First-principles data

Q: What does r²SCAN+rVV10 give for PtAl(111)/Co2FeAl(111)?
A: The work of separation (WoS) is 5.01 J/m2, the shortest interfacial contact distance is 2.47 angstrom and the work function difference (PtAl minus Co2FeAl) is 0.577 eV.

Q: What does r²SCAN+rVV10 give for Pb(100)/CaGa4O7(110) (remark: this method failed a lab check: work of separation)?
A: The work of separation (WoS) is 0.984 J/m2.

Task: estimate the r²SCAN+rVV10 result for Ir(110)/trigonal La2O3(0001).
Answer: shortest interfacial contact distance 2.06 angstrom and interface dipole 1.23 eV

Q: What does r²SCAN+rVV10 give for P63/mmc C(0001) on Fm-3m ZrO2(111)?
A: The shortest interfacial contact distance is 3.07 angstrom and the interface dipole is -0.254 eV.

Task: estimate the HSE06 with spin–orbit coupling result for In0.3125Ga0.6875P0.1875Sb0.8125/InP0.4375Sb0.5625 on GaSb(001).
Answer: conduction band lineup (InP0.4375Sb0.5625 measured from In0.3125Ga0.6875P0.1875Sb0.8125) -0.176 eV, valence band lineup (In0.3125Ga0.6875P0.1875Sb0.8125 measured from InP0.4375Sb0.5625) 0.119 eV, calculated band gap of In0.3125Ga0.6875P0.1875Sb0.8125 0.433 eV and calculated band gap of InP0.4375Sb0.5625 0.376 eV

Q: What does r²SCAN+rVV10 with HSE06 band edges give for the YScO3(100)/Ge(110) interface, fit 2?
A: The valence band lineup (YScO3 measured from Ge) is -3.75 eV and the conduction band lineup (YScO3 measured from Ge) is 1.88 eV.

Q: What does r²SCAN+rVV10 give for Au(111)/NbRuSb(110) (remark: this method failed a lab check: work of separation)?
A: The work of separation (WoS) is 2.65 J/m2.

Task: estimate the r²SCAN+rVV10 result for YBO3(100)/PbS(100).
Answer: work of separation (WoS) 0.878 J/m2, shortest interfacial contact distance 2.52 angstrom and interface dipole -0.544 eV